BaCa$_2$Mg [P4mm], (110) surface plane, slab thickness = 8.7 Å by r²SCAN → surface energy σ 0.5 J/m²
Th2Pd2In [P4/mbm], Mg substituting for In, 1 in 6 by PET-OMat-S (machine-learned potential) → substitution energy 0.5 eV
AlIn$_2$ [Fddd] by GGA-PBEsol → formation energy from the elements 0.1 eV atom⁻¹
Ag$_3$AuBa$_3$, (100)-oriented slab, ~11 Å thick, indexed on the ordered crystal's axes by HISS+SOC (remark: doubtful: this k-mesh is coarse for a metal) → vacuum work function 2.5 eV
F$_2$ORe [C2/m] by r2SCAN+rVV10 → mean spacing of neighbouring layers 5.402 Å
CdCl$_6$CrTl [P312] by r²SCAN (remark: doubtful) → directional harmonic mean hole mass ⟨1/m$_h$*⟩⁻¹ 5.980 m_0
K2PtH4 [P42/mnm], (100) surface, 11.1 Å film by GGA-PBEsol → surface energy σ 0.2 J/m²
Hf2ZrCoCu2Al3 [Amm2], (110) surface, 5.6 Å film by r2SCAN+rVV10 → calculated band-gap energy 0.0 eV
MnB2GeO6 [R-3], Si substituting for B, 1 in 8 by GW (G₀W₀@r2SCAN) (remark: doubtful) → calculated largest gap near E$_F$ 2.097 eV
Cu$_3$Ni [P$\bar{6}$m2], (11$\bar{2}$0) surface plane, slab thickness = 3.7 Å by PBEsol+SOC → electronic density of states near the Fermi level (within about 0.2 eV) 0.668 states/eV per atom, maximum local spin moment 0.604 Bohr magnetons, max. abs. orbital moment on a single atom 0.083 Bohr magnetons
ordered Zn0.4Cd0.6Se0.1S0.1Te0.8 [No. 1] by GGA-PBEsol → volume 30 Å³/atom
Co$_3$GeNiSi [Pmn2$_1$], (100) surface plane, slab thickness = 5.5 Å by SOGGA (remark: doubtful: it includes the strain energy of another functional's geometry) → surface energy σ 2.6 J/m²
AgScTe$_2$ [R3m] by HSE → formation energy from the elements -1.0 eV atom⁻¹
GeSeSnTe [R3m], (010) surface plane, slab thickness = 4.2 Å by AM05 → CBM depth below vacuum 3.7 eV
Li$_2$O$_4$Rb$_2$Th [C2/m], nitrogen dopant on an oxygen site (N$_{\mathrm{O}}$) (4-fold site), 1 out of 16 by HSE (remark: doubtful) → calculated largest gap near E$_F$ 2.604 eV
CdHgMgTe$_4$Zn [I$\bar{4}$] by MACE-MPA-0+D3(BJ) (machine-learned potential) → volume 33 Å³/atom